Compound	Symmetry	Functional	Remark	Energy of mixing from PbTiO3 and SnTiO3 in the P4mm structure [meV/atom]
tetragonal SnPbTi2O6	I4mm, no. 107	LDA+U	doubtful: it includes the strain energy of another functional's geometry	4.889